Computed values

compound; case; theory; remark; site-averaged Ti polar displacement δ_a [Å]; mean polar displacement Δ_Ti along b [Å]; mean polar off-centring of titanium along the c axis [Å]
rutile-phase TiO₂; (110) film strained 50% of the way to the lattice of SnO2, space group Ima2, the ideal rutile cell's axes a ≤ b; DFT-PBEsol; "not checked against measurements; its symmetry isn't settled; undoped rutile TiO2 comes out much too soft"; 0.000; 0.000; 0.203
Hf-doped BaTiO₃ perovskite (4 Hf replacing Ti per 8 f.u.); monoclinic Cc, single special quasirandom structure at zero stress, pseudocubic axes a ≤ b ≤ c; r²SCAN+rVV10; "not checked against measurements; includes local shifts around the defects"; 0.071; 0.083; 0.083